We ran B1WC on InCd2NaS4 in Pmm2 (remark: doubtful: it includes the strain energy of another functional's geometry) and found that its relative energy vs. I-42m ordering is 54.08 meV per atom.

We ran SevenNet-l3i5 (machine-learned potential) on ScBa2S4 in I4/mmm and found that its shear modulus (VRH average) is 17.54 GPa, its VRH Young's modulus is 46.94 GPa, its elastic tensor component C11 is 88.03 GPa, its elastic tensor component C12 is 22.28 GPa, its elastic tensor component C13 is 30.14 GPa and its elastic tensor component C33 is 95.62 GPa.

When KCsGe2As2 in P3m1 is calculated with SCAN0, the computed energy band gap is 1.2 eV.

When Bi2GaTi3Zr3 in P-62m ((0001) plane strained biaxially by +2.4%, remaining dimensions unchanged) is calculated with DFT-r2SCAN, the near-Fermi-level density of states (DOS, window half-width ≈ 0.2 eV) is 0.309 states/eV per atom, the strain-induced change in total energy is 17.93 meV per atom and the average in-plane stress (tensile positive) is 5.696 GPa.